monoclinic GaNi2La2 (010) surface (space group C2/c, #15), 8.2 Å film by HSEsol (remark: doubtful: it includes the strain energy of another functional's geometry) → surface energy 1.22 J/m²
tetragonal Al2Ga2Eu (100) surface (space group I4/mmm, #139), 8.4 Å film by PBEsol → surface energy 1.06 J/m²
monoclinic Al2In3P4As (100) surface (space group C2, #5), 18.2 Å film by PBEsol → surface energy 1.34 J/m²
tetragonal Ni2RuW (100) surface (space group I-4m2, #119), 7.4 Å film by GAM (remark: doubtful: it includes the strain energy of another functional's geometry) → surface energy 3.05 J/m²
tetragonal Mo5W4Zr (110) surface (space group P4/mmm, #123), 8.9 Å film by r2SCAN → surface energy 2.96 J/m²
monoclinic VNaF4 (001) surface (space group P21/c, #14), 11.0 Å film by HSE06 → surface energy 0.49 J/m²
tetragonal Pd2RhV2 (110) surface (space group I4/mmm, #139), 7.6 Å film by PET-OMat-S (machine-learned potential) → surface energy 2.15 J/m²
cubic ReSrF6 (110) surface (space group Fm-3m, #225), 9.2 Å film by HSE06 → surface energy 0.55 J/m²
SrFeB (space group P4/nmm), (100) surface, 7.4 Å film by HSE06 (remark: doubtful: it includes the strain energy of another functional's geometry) → surface energy 1.20 J/m²
orthorhombic Zn3STe2 (010) surface (space group Imm2, #44), 12.4 Å film by r2SCAN → surface energy 0.29 J/m²
orthorhombic Cu2O3 (110) surface (space group Fdd2, #43), 11.2 Å film by CHGNet 0.3.0 (machine-learned potential) → surface energy 0.79 J/m²
orthorhombic YLaGe3 (001) surface (space group Cmcm, #63), 8.0 Å film by r2SCAN → surface energy 0.91 J/m²
orthorhombic NiSiSe (100) surface (space group Pca21, #29), 8.5 Å film by HISS (remark: doubtful: it includes the strain energy of another functional's geometry) → surface energy 0.77 J/m²
trigonal Pd6La2B (0001) surface (space group P-3m1, #164), 15.9 Å film by PBEsol → surface energy 0.98 J/m²
Pb5STe4 (space group C2/m), (010) surface, 6.7 Å film by BEEF-vdW (remark: doubtful: it includes the strain energy of another functional's geometry) → surface energy 0.47 J/m²
monoclinic Al5Ti (010) surface (space group C2/m, #12), 12.8 Å film by MACE-MPA-0 (machine-learned potential) → surface energy 1.00 J/m²
SnPtO4 (space group Cmmm), (100) surface, 13.1 Å film by r2SCAN → surface energy 1.72 J/m²
Sr2OTe (space group Cmcm), (110) surface, 12.2 Å film by MACE-MPA-0 (machine-learned potential) → surface energy 0.54 J/m²
rhombohedral SnPb4S4Te (11-20) surface (space group R3m, #160), 6.3 Å film by WC (remark: doubtful: it includes the strain energy of another functional's geometry) → surface energy 0.48 J/m²
orthorhombic InAg2 (010) surface (space group Pnma, #62), 4.2 Å film by PBEsol → surface energy 0.84 J/m²
monoclinic RuLa2Ca (100) surface (space group C2/m, #12), 6.3 Å film by PBEsol → surface energy 0.48 J/m²
tetragonal TlAuS2 (100) surface (space group P4/mbm, #127), 7.4 Å film by PBEsol → surface energy 0.15 J/m²
tetragonal Cu3Ge (100) surface (space group I4/mmm, #139), 14.7 Å film by r2SCAN → surface energy 1.35 J/m²
tetragonal AgPdY2 (110) surface (space group P4/mmm, #123), 9.9 Å film by HSE06 (remark: doubtful: it includes the strain energy of another functional's geometry) → surface energy 1.00 J/m²